DFT results

With r2SCAN meta-GGA, we obtain for Mg16GaAl12 in R3m a ρλ product along the least favorable axis of 23.4 ×10⁻¹⁶ Ω m².
Calculations on the Y-Pt-Ag compound Y4Pt3Ag in R-3m with r2SCAN meta-GGA yield a ρλ product along the least favorable axis of 13.3 ×10⁻¹⁶ Ω m².
With r2SCAN meta-GGA, we obtain for the Ba-La-Rh compound BaLa2Rh9 in R-3m a ρλ product along the least favorable axis of 16.0 ×10⁻¹⁶ Ω m².
Calculations on barium palladium arsenide (BaPd2As2) in I4/mmm with r2SCAN meta-GGA yield a ρλ product along the least favorable axis of 48.8 ×10⁻¹⁶ Ω m².